Computed values

Ta3Nb6Mo (space group P21/m) by PBEsol+DMFT at 600 K with a fixed double counting → percentage of magnetic-ion-derived states at the poorer edge of the DMFT gap Eg, reported as 0 if Eg is zero or set by a wide band 0.00 %
Sc2Be3C3 (space group P63/mmc), (0001) surface by r2SCAN meta-GGA → surface energy σ 1.80 J m⁻²